Computed values

La₃CoGa₃ (C2/m) / DFT (r2SCAN) / field gradient Vzz (Co) 1.16 ×10²¹ V/m² / field gradient's asymmetry (Co) 0.63 / quadrupole coupling size (Co) 11.8 MHz / highest NQR line (Co) 2.42 MHz
LaInTe2 (Amm2) / r2SCAN+rVV10 / mean Bader charge (La) 1.63 e / mean Bader charge (In) 0.37 e / mean Bader charge (Te) -1.00 e
RbLiCu₂(SO₄)₂(OH)·H₂O (Cm) / r2SCAN+U / electrons per atom (filled shells, S 3p) 1.2 / band centre from the valence band top (filled shells, S 3p) -8.15 eV / electrons per atom (filled shells, O 2p) 5.0 / band centre from the valence band top (filled shells, O 2p) -5.24 eV
K₆Na₃AlSb₄ (P6₃/mmc) / r2SCAN+rVV10 shifted to the HSE06 gap / calculated onset above band gap 0.19 eV / onset of direct absorption at 10 per μm 2.11 eV / direct absorption at 589 nm 9.5 per μm / efficiency of an ideal solar cell 0.5 μm thick by direct absorption 25.4 %
Sr2Zn3InGe4 (P-4m2) / DFT (r2SCAN) (remark: metallic, and in good metals electrons carry most of the heat) / bulk over shear modulus 2.19 / longitudinal sound speed 4.03 km/s / transverse sound speed 2.15 km/s / mean sound speed 2.40 km/s / Debye temperature 257 K / minimum lattice thermal conductivity 0.60 W/(m K)
CdSnSBr₂ (Cmcm) / r2SCAN+rVV10 / band centre from the valence band top (filled shells, S 3p) -2.37 eV / electrons per atom (filled shells, Br 4p) 5.5 / band centre from the valence band top (filled shells, Br 4p) -2.45 eV
sigma-Ni2P2O7 (P21/c) / hybrid DFT (HSE06) / sizes of the largest moments within atomic spheres (Ni) 1.75 μB
Ba₃NiRuSbO₉ (P3̄m1) / r2SCAN+U / mean Bader charge (Ba) 1.61 e / mean Bader charge (Ni) 1.41 e / mean Bader charge (Ru) 2.00 e / mean Bader charge (Sb) 2.97 e / mean Bader charge (O) -1.25 e
Ti₂MoSi₂ (P4/mbm) / DFT (r2SCAN) / formation energy -0.75 eV per atom
Co₅NiPt₂ (Pbam) / DFT (r2SCAN) / nearest neighbours (Co–Co) 2.54 Å / nearest neighbours (Ni–Pt) 2.54 Å
MnPd4Ag (Pmmm) / DFT (r2SCAN) / plasma frequency 4.46 eV / rms Fermi velocity 5.64 ×10⁵ m/s / resistivity times mean free path 15.5 ×10⁻¹⁶ Ω m² / lowest plasma frequency 3.78 eV / highest plasma frequency 5.13 eV / resistivity times mean free path along best axis 13.2 ×10⁻¹⁶ Ω m²
M-fergusonite TmNbO₄ / DFT (r2SCAN) / elastic constant (C11) 255 GPa / elastic constant (C12) 86.2 GPa / elastic constant (C13) 174 GPa / elastic constant (C22) 253 GPa / elastic constant (C23) 88.4 GPa / elastic constant (C33) 288 GPa
RhAuBi₄ (C2/c) / r2SCAN+rVV10 / reflectance (450 nm) 56 % / reflectance (550 nm) 56 % / reflectance (633 nm) 58 % / reflectance (650 nm) 58 %
Nb3CS3 (P21/m) / DFT (r2SCAN) / colour CIELAB (L*) 77 / colour CIELAB (a*) -3 / colour CIELAB (b*) 15 / colour CIELAB (C*) 16
Sr2Pt4Al3Si (P-4m2) / DFT (r2SCAN) / width of hyperbolic range 0.00 eV / mean interband ε2 from 800 to 2500 nm 36
Ca₅Cu₂Ga (I4/mcm) / DFT (r2SCAN) / formation energy -0.21 eV per atom
Cs₃ThI₇ (Cm) / r2SCAN+rVV10 / mean Bader basin volume (Cs) 40.6 Å³ / mean Bader basin volume (Th) 23.2 Å³ / mean Bader basin volume (I) 53.9 Å³
Zr₂RhIrBi₂ (Pm) / DFT (r2SCAN) / mean Bader basin volume (Zr) 15.3 Å³ / mean Bader basin volume (Rh) 22.7 Å³ / mean Bader basin volume (Ir) 25.8 Å³ / mean Bader basin volume (Bi) 26.8 Å³
Tl₄MnIn₃S₈ (R3̄m) / DFT (r2SCAN) / net magnetic moment 0.26 μB per atom
YUPt₆ (P4/mmm) / DFT (r2SCAN) / unscreened plasma energy of free electrons 3.37 eV / least unscreened plasma energy over polarisations 3.26 eV / lowest plasmon 13.42 eV / sunlight absorbed by an opaque piece 48 % / daylight through a 10 nm film 12 % / width of hyperbolic range 0.00 eV
CaCuScS₃ (Pnma) / DFT (r2SCAN) / nearest neighbours (Cu–S) 2.27 Å / nearest neighbours (Sc–S) 2.58 Å / nearest neighbours (Ca–S) 2.84 Å
Na₄Ga₂S₅ (P2₁/c) / DFT (r2SCAN) / mean Bader basin volume (Na) 9.8 Å³ / mean Bader basin volume (Ga) 12.4 Å³ / mean Bader basin volume (S) 35.5 Å³
Y2AgP2O (C2/m) / DFT (r2SCAN) / field gradient Vzz (Ag) 5.11 ×10²¹ V/m² / field gradient's asymmetry (Ag) 0.25 / field gradient Vzz (O) 0.40 ×10²¹ V/m² / field gradient's asymmetry (O) 0.78 / quadrupole coupling size (O) 0.250 MHz / highest NQR line (O) 0.069 MHz
Ta₄Nb₄W (I4/mmm) / DFT (r2SCAN) / states at the Fermi level per eV per atom of its element (Ta 5d) 0.94 / states at the Fermi level per eV per atom of its element (Nb 4d) 1.02 / states at the Fermi level per eV per atom of its element (W 5d) 0.77
CoIr₅ (Cmmm) / DFT (r2SCAN) / net magnetic moment 0.00 μB per atom
CaCo₄Sn₆ (I4̄2m) / DFT (r2SCAN) (remark: metallic, and in good metals electrons carry most of the heat) / bulk over shear modulus 1.75 / longitudinal sound speed 4.88 km/s / transverse sound speed 2.78 km/s / mean sound speed 3.09 km/s / Debye temperature 345 K / minimum lattice thermal conductivity 0.82 W/(m K)
Na₄U₃NpN₈ (R3̄m) / hybrid DFT (HSE06) / calculated band gap 2.08 eV
Gd₃NbO₇ (P1̄), 155Gd Mössbauer spectrum / DFT (r2SCAN) / mean isomer shift against a source in SmPd3 0.54 mm/s
DyPt₂Si (Pnma) / DFT (r2SCAN) / reflectance (450 nm) 48 % / reflectance (550 nm) 51 % / reflectance (633 nm) 51 % / reflectance (650 nm) 51 %
Ca₃MgRh₈ (R3m) / DFT (r2SCAN) / interband ε2 (3 eV) 11 / interband ε2 (5 eV) 5.3
Ag₂TiI₆O₁₈ (R3̄) / DFT (r2SCAN) / field gradient Vzz (Ag) 5.85 ×10²¹ V/m² / field gradient's asymmetry (Ag) 0.00 / field gradient Vzz (Ti) 0.57 ×10²¹ V/m² / field gradient's asymmetry (Ti) 0.00 / quadrupole coupling size (Ti) 3.43 MHz / highest NQR line (Ti) 0.735 MHz
Ag4Bi3InS8 (R-3m) / DFT (r2SCAN) / interband ε2 (0.5 eV) 0.03 / interband ε2 (0.75 eV) 0.15 / interband ε2 (1 eV) 0.17 / interband ε2 (1.25 eV) 0.09 / interband ε2 (1.5 eV) 0.12 / interband ε2 (2 eV) 7.4